First-principles data

r²SCAN+rVV10 predicts that the ligand transfer O* + Hacnac → O-H* + acnac* (acnac = 4-iminopent-2-en-2-olate), which hands acnac to a top Al atom (originally bonded to 3 O) on clean (0001) facet of α-Al₂O₃ (1.37 nm² surface cell) has a Bader charge of the reacting Al atom at the transition state of 2.58 e, a Bader charge of the reacting H atom at the transition state of 0.55 e and a Bader charge of the reacting N atom at the transition state of -1.35 e.

r²SCAN+rVV10 gives the reaction AlMe3 → AlMe2* + Me* (dissociative adsorption) on clean gold (111) surface (1.16 nm² surface cell) a Bader charge of the reacting Al atom at the transition state of 2.25 e and a Bader charge of the reacting C atom at the transition state of -0.18 e.

r²SCAN+rVV10 predicts that the reaction O-H* + O-Al(OiPr)2* → (O)2Al(OiPr)* + iPrOH (later ligand exchange; following O-H* + Al(OiPr)3 → O-Al(OiPr)2* + iPrOH; the grafted Al is bonded to one O and one OH of the surface) on non-crystalline SiO₂ bearing 4.1 surface OH groups per nm² (1.45 nm² supercell) (remark: one patch of a glass that a learned potential made; charges from the smooth valence density) has a Bader charge of the reacting Al atom at the transition state of 2.48 e.

r²SCAN+rVV10 gives the etch step CH2F2(g) → CH2 (on 1 N) + 2 F (each on 1 Al), with the surface's Al-N formed, and Al-N parted (CH2F2 breaking its C-F bond) on bare (101̄0) surface of AlN (0.93 nm² surface cell) (remark: crowded by its periodic images; charges from the smooth valence density) a Bader charge of the reacting Al atom at the transition state of 2.43 e, a Bader charge of the reacting N atom at the transition state of -2.20 e, a Bader charge of the reacting C atom at the transition state of 0.73 e and a Bader charge of the reacting F atom at the transition state of -0.78 e.